compound & symmetry & method & elastic shear modulus [GPa] & Young's modulus (Y) [GPa] \\
\hline
As1 Mo3 Se15 Ta5 & Cm, no. 8 & r2SCAN+rVV10 & 31 & 76 \\
Hf2 N5 Y3 & P6$_3$/mmc, no. 194 & r2SCAN & 134 & 330 \\
PdRhSe2S2 & Pca21 & r2SCAN & 22 & 58 \\